First-principles data

Task: estimate the HSE06 result for the (001) surface plane of Ti3Cu2O (P4132, cubic) (5.0-Å-thick slab).
Answer: calculated E_gap 0.00 eV